Q: What does PBEsol give for HfO2 (polar orthorhombic Pca2₁) doped with Be on 3.12% of the cation sublattice and charge-balanced by vacancies on 1.56% of O sites ((111) film at +2% biaxial strain, one quasi-random Hf31BeO63 cell, uniform polarization reversal with the polar and spacer layers swapping roles) (remark: not checked against measurements)?
A: The relative energy of the reversed state (initial state = 0, dopants not redistributed) is 0.2 meV per formula unit and the spontaneous polarization Ps (half the switched charge along c) is 41.7 μC/cm².